## Zr2TiPtN (P4/mmm, tetragonal)
r2SCAN results
Zr-4d N(E_F) per eV per Zr atom: 0.57
Ti-3d N(E_F) per eV per Ti atom: 0.98
Pt-5d N(E_F) per eV per Pt atom: 0.30
N-2p N(E_F) per eV per N atom: 0.027

## Mg2NiRh5B2 (P4/mbm, tetragonal)
r2SCAN + spin-orbit coupling results
nickel orbital moment m_orb for S ∥ c: 0.113 Bohr magnetons
local orbital moment on Ni for spin quantisation along the a axis: 0.102 Bohr magnetons

## C12H8N2O4Se (C2/c, monoclinic)
r2SCAN+rVV10 results
electric field gradient V_zz at N: -2.42 ×10²¹ V/m²
electric field gradient asymmetry η at the nitrogen nucleus: 0.23
magnitude of the N quadrupole coupling constant: 1.20 MHz
highest pure quadrupole resonance frequency of nitrogen: 0.967 MHz
electric field gradient V_zz at Se: -52.2 ×10²¹ V/m²
electric field gradient asymmetry η at the selenium nucleus: 0.65

## Fe2WAl (P4/mmm)
r2SCAN results
electric field gradient V_zz at Fe: -1.85 ×10²¹ V/m²
electric field gradient asymmetry η at the iron nucleus: 0.00
electric field gradient V_zz at W: 12.0 ×10²¹ V/m²
electric field gradient asymmetry η at the tungsten nucleus: 0.00
electric field gradient V_zz at Al: -0.74 ×10²¹ V/m²
electric field gradient asymmetry η at the aluminum nucleus: 0.00

## HfAuGa (P-6m2, hexagonal)
r2SCAN results
unscreened free-electron (Drude) plasma energy: 2.43 eV
lowest principal unscreened plasma frequency: 2.08 eV
lowest volume plasmon energy E_p: 13.96 eV
total solar absorptance of an opaque surface: 49 %
daylight transmittance of a 10 nm film: 18 %
spectral width of the indefinite-permittivity range: 0.00 eV

## Ca2LaN (P4/nmm, tetragonal)
r2SCAN+rVV10 results
net spin moment: 0.13 μ_B/atom

## CeNiBi2 (P4/nmm, tetragonal)
r2SCAN+rVV10 results
E_f: -0.58 eV per atom

## Ca2Ir2Ga3 (C2/m, monoclinic)
r2SCAN results
unscreened free-electron (Drude) plasma energy: 3.62 eV
lowest principal unscreened plasma frequency: 2.66 eV
lowest volume plasmon energy E_p: 14.26 eV
plasmonic figure of merit −ε′/ε″ at 633 nm: 0.30
total solar absorptance of an opaque surface: 46 %
daylight transmittance of a 10 nm film: 38 %